{"compound": "RhTe3", "space_group": "Pnnm", "method": "r2SCAN+rVV10", "volume [Å³/atom]": 25.8}
{"compound": "LiIO3", "space_group": "P63", "method": "r2SCAN, static, by perturbation theory", "static powder SHG coefficient [pm/V]": 8.76, "max. static d_eff (all polarizations parallel) [pm/V]": 10.52}
{"compound": "TlAgF6", "space_group": "P4212", "method": "DFT-r2SCAN", "volume [Å³/atom]": 13.5}
{"compound": "HP-KB3O5", "space_group": "C2/c", "method": "r2SCAN+rVV10", "incompressibility [GPa]": 70}